Simulation summary

According to LDA, tetragonal CsCeO2 in No. 123 has a density of 5.969 g/cm³, a mean distance to the nearest neighbour of 2.419 Å, a lattice constant a of 4.374 Å, a lattice constant c of 4.434 Å and a mean distance from the Ce site to its 4 nearest neighbours of 2.187 Å.
According to PBEsol, tetragonal TiAl in No. 129 has a volume of 16.1 Å³/atom.
According to PBEsol, TaNbCo6 in P4/mmm (+3% uniaxial strain along [001]) has a mean transverse strain of -0.905 %.
Experimentally, GeO2 (P3221) has a band gap of 6.6 eV (hexagonal, quartz type). According to HSE06, α-quartz GeO2 in No. 154 has a calculated smallest direct gap of 5.394 eV.
According to PBE, tetragonal Ti2Co3Al3 in No. 115 (biaxial ε∥ = -0.75%, (001) plane) has a volume of 13.2 Å³/atom.
At the PBEsol level, HfTiNb2N4 in P2/m (+1% uniaxial strain along [001]) shows a longest distance from Ti to its first shell of neighbours of 2.145 Å and a mean transverse strain of -0.295 %.
According to PBEsol, Hf2ZrTiO8 in P-42m (-0.75% biaxial strain in the (001) plane) has a lattice constant a of 5.000 Å, a lattice constant c of 5.072 Å, a density of 8.175 g/cm³, a mean distance to the nearest neighbour of 1.984 Å, a shortest distance from Zr to its first shell of neighbours of 2.105 Å and a longest distance from Zr to its first shell of neighbours of 2.284 Å.
At the PBE level, orthorhombic LaTiNSe2 in No. 24 shows a volume of 20.4 Å³/atom.